DFT results

## HfZrO4 (Pc), Ga on Hf's site next to N on O's site, polar orthorhombic phase, Hf and Zr in alternate (001) planes, charge +2, at a 4-fold site of O, C1 symmetry
RPBE at r2SCAN's lattice results
mean distance from N to 2 O neighbours (for the defect's N): 1.459 Å